Computed values

At the HSE06 level, the (0 1 0) facet of monoclinic ZnSnO2 [Pm] (8.5 Å thin film) shows an ionization potential (IP) of 4.87 eV.
According to PBEsol, N_O (next to 2 U) in cubic U3BaK4O12 [Im-3m] (site fraction 1/24) has a unit-cell edge length a of 8.795 Å, a mean distance between the dopant and its 2 nearest neighbours of 2.226 Å and a volume change per atom of 0.344 %.
At the PBEsol level, Hg_B (site 3 of 3) in orthorhombic BeB2C2 [Pmmn] (site fraction 1/16) shows a substitutional energy of 7.88 eV.
According to r2SCAN, tetragonal SnPd4Sr2Sb3 [P-4m2] has an electronic density of states near the Fermi level (within about 0.4 eV) of 0.457 states/eV per atom.
According to r2SCAN, Hf substituting for Ti (13-fold site) in ZrTi4Ir [C2/m] (1 in 24) has a substitutional energy of 0.36 eV.
At the vdW-DF-cx level, orthorhombic Cd2Ba [Imma] shows an electronic density of states near the Fermi level (within about 0.4 eV) of 0.765 states/eV per atom.
According to r2SCAN, the (1 0 1) facet of tetragonal AlTi5Sb2 [I4/mcm] (6.9 Å thin film) has a workfunction of 3.79 eV.
According to PET-OMat-S (machine-learned potential), neutral Va_Fe in tetragonal Rh4FeMg2Ge [P4/mmm] (32-atom cell, μ_i = μ_i(pure element)) has a formation enthalpy of 1.84 eV.
At the r2SCAN level, neutral Va_Ba in tetragonal CuLaCa2Ba [P4/mmm] (30-atom simulation cell) shows an electronic density of states near the Fermi level (within about 0.4 eV) of 1.082 states/eV per atom.
According to r2SCAN, a (101) film of ZrTiAg (about 10 Å thick, with Zn for the outermost Ag) has a workfunction of 3.86 eV.
At the PBEsol+DMFT level, Zn substituting for Fe in FeRhCu2 [I-4m2] (1 in 8) shows a largest local d moment surviving at long times in the paramagnet of 2.578 μB and a max. instantaneous d moment of 2.786 μB.
According to N12-SX, the (010) surface of Ga2AlP2Sb [Cm] (4.0 Å film) has a theoretical energy band gap of 2.46 eV.
According to HSE06, neutral Va_Sc (next to 2 C and 1 N) in rhombohedral Sc8C3N [R-3m] (24-atom simulation cell) has an electronic density of states near the Fermi level (within about 0.4 eV) of 0.414 states/eV per atom.
At the HSE06 level, a (111)-oriented slab of VK2Br6 (thickness ≈ 12 Å, indices referred to the ordered cell, Cs substituted for the outermost K) shows a largest local spin magnetic moment μ_spin of 1.063 μB.
At the r2SCAN level, niobium-site vanadium in cubic RuNb3 [Pm-3n] (site fraction 1/24) shows a substitutional energy of 0.16 eV.
According to vdW-DF2, neutral Va_Sr (14-fold site) in orthorhombic Sr5Ge2Sb [Fmmm] (32-atom simulation cell) has an electronic density of states near the Fermi level (within about 0.4 eV) of 0.470 states/eV per atom.